According to r²SCAN+rVV10, tetragonal (P42/nmc) HfO2 with La on 6.25% of the cation sites and compensating vacancies on 1.56% of the O sites (clamped to the polar phase's (111) plane at +1% biaxial strain, in its own lowest orientation, one quasi-random Hf30La2O63 cell) (remark: this method missed its lab check; the tetragonal cell is distorted, and is tetragonal only on average) has an energy relative to the polar orthorhombic Pca2_1 film of 26.0 meV per formula unit. At the B3LYP-D4/C-PCM level, the first intermediate in the aqueous cleavage of the Si-O bond of Si(CH3)(OH)2-OSi(OH)3 (a cluster model of a low-k organosilicate) by H2F3⁻ (3 further explicit waters, etchant at 1 mol/L, associative path; at this point: adduct) shows a Si–O distance to the leaving group of 1.690 Å, a Si-F bond length (entering group) of 1.747 Å and an entering group–reaction centre–leaving group bond angle of 91 deg. According to DD-PBE0 on HSE06 geometries, a defect pair of an oxygen atom occupying a nitrogen lattice site and a manganese atom occupying a gallium lattice site in gallium nitride (GaN) (charge 0, spin 5/2, about Cs symmetry, nucleus: Ga with 4 N at 1.90 to 1.96 Å, 3.2 Å from the atom with the most spin) has a ⁶⁹Ga quadrupole coupling constant of -11.2 MHz and a Voronoi atomic spin population ρ of 0.009 electrons. At the optB86b-vdW on r²SCAN geometries level, a lanthanum atom occupying an aluminum lattice site in Mo<sub>3</sub>Al (Pm-3n, #223) (rich limits from the elemental reference phases or the onset of spontaneous vacancy formation, neglecting secondary compound phases) (remark: not checked against measurements) shows a defect formation energy of dissolved La, Mo-rich chemical potentials, bulk La reference of 4.23 eV and a defect formation energy of dissolved La, Al-rich chemical potentials, bulk La reference of 5.14 eV. According to RPBE on r²SCAN geometries, the As PKA in aluminum arsenide (AlAs) (F-43m, #216) (PKA coordinated by 4 Al, 144-atom supercell, 0 K, recoil about 3° off [110] and 33° from the direction to a bonded neighbor, impact parameter 0.2 Å with the As atom 4.0 Å ahead, single trajectory, PKA energy 32.6 eV) (remark: not checked against measurements) has an excess energy of the relaxed damaged cell over the undamaged cell of 5.06 eV. According to RPBE//rev-vdW-DF2, the reaction TiF4* + Si* → TiF3* + SiF* on Si/Ti-terminated C54-TiSi2(131) (axes a < b < c) (remark: this method puts whole depositions too far uphill) has a ΔE<sub>rxn</sub> (species adsorbed separately) of -0.05 eV. At the HSE06 hybrid DFT level, a defect pair of a silicon atom occupying a boron lattice site and an oxygen atom occupying a nitrogen lattice site in h-boron nitride (P6<sub>3</sub>/mmc, #194) (at the measured lattice, charge +1, spin 1/2, about Cs symmetry, nucleus: N with 3 B at 1.45 to 1.46 Å, 2.91 Å from the atom with the most spin) shows a p contribution to the site's PAW-sphere spin magnetisation of 0.062 electrons. At the r2SCAN meta-GGA level, the bound N–vacancy pair, with the vacancy on the Ti site, in RuTi (Pm-3m, #221) (1 Ru and 4 Ti around N, a single Ru shifted from its regular site to one normally occupied by Ti, counting the energy to form the vacancy, N uptake from NH<sub>3</sub> giving off H<sub>2</sub>, removed Ti placed in a pure Ti reservoir) (remark: not checked against measurements) shows a heat of solution without zero-point correction of 4.22 eV and a zero-point-corrected energy of solution ΔE<sub>sol</sub> of 3.81 eV. At the rev-vdW-DF2//r²SCAN+rVV10 level, the reaction Hf(OCH3)4* → Hf vacancy + Hf(OCH3)4(g) at a top Hf atom (originally bonded to 6 F) on amorphous HfF<sub>4</sub> model (1.39 nm² supercell) (remark: not checked against measurements; a state may be metastable; one site of one small amorphous model) shows an energy change on desorption of the etch product of 3.17 eV. According to r2SCAN meta-GGA, an added Sb atom in a-Ta<sub>4</sub>N<sub>5</sub> (inserted into the largest voids, then relaxed, average over sites) (remark: this method missed its lab check; a learned potential made the glass; an estimate, as the glass settled further at some sites; single hops understate the barrier to diffusion) has a saddle-point solution energy of the lowest-barrier hop vs. bulk Sb of 4.33 eV. At the r2SCAN meta-GGA level, (Ca, Zr)-codoped Al<sub>0.75</sub>Sc<sub>0.25</sub>N in the rocksalt structure (8.33% and 8.33% of cation sites, respectively) (zero stress, one Al<sub>28</sub>Sc<sub>12</sub>Zr<sub>4</sub>Ca<sub>4</sub>N<sub>48</sub> special quasirandom structure (SQS)) (remark: not checked against measurements) shows a lattice parameter a of 4.314 Å. According to r2SCAN meta-GGA, Nb self-diffusion in bulk bcc Nb (remark: this method missed its lab check) has a migration barrier of the Nb vacancy of 0.42 eV and a migration barrier of the Nb self-interstitial of 0.22 eV. At the r²SCAN on r²SCAN+rVV10 geometries level, intact adsorbed acetic acid on adsorbate-free Ta (110) facet (at a coverage of 0.81/nm²) (remark: at best metastable, as a reacted form is lower) shows a work function after adsorption of 4.01 eV. According to DD-r²SCAN, vanadium (V, which isn't a vacancy) on La's site in hexagonal La2O3 (P-3m1) (net spin 2 μB at charge 0 and 3 μB at charge -1) (remark: one vibration describes it poorly; from an extrapolated curve; such barriers missed their lab check, and real ones can be far lower) has a classical e⁻ capture barrier (CCD curve crossing, q<sub>initial</sub> = 0) of 0.04 eV and a Marcus barrier for electron capture in charge state 0 of 0.06 eV. According to LC-ωPBE-D3(BJ)/SMD//B3LYP-D4, the breaking of the silicon-silicon bond in SiHF<sub>2</sub>-SiH<sub>3</sub> (a molecular model of silicon) by the NH<sub>2</sub>O⁻ ion in water (microsolvated by 3 extra waters, 1 mol/L etchant, associative route) (remark: this method missed its lab check; no saddle was found, so a constrained structure stands in for it) has a G(TS1) − G(separated reactants) for Si–O formation at 25 °C of 25.3 kJ/mol. According to r²SCAN+rVV10, the clean HfN(100) surface after uptake of 2.5 F atoms/nm² (0.81 nm² supercell) has a mean Bader charge of added F bonded to 1 Hf of -0.75 e and a mean F-Hf bond length for added F bonded to 1 Hf of 1.936 Å.